{"formula": "Rb2SiBrI5", "sg": "I4mm", "case": "(100) surface, 7.9 Å film", "xc": "PBEsol", "surface energy [J/m2]": 0.1}
{"formula": "nickel thiogallate", "case": "indium on the gallium site (In_{Ga}) in a sheet, 1-in-8 replacement", "xc": "r2SCAN", "remark": "not the ground state", "ionization energy [eV]": 5.0}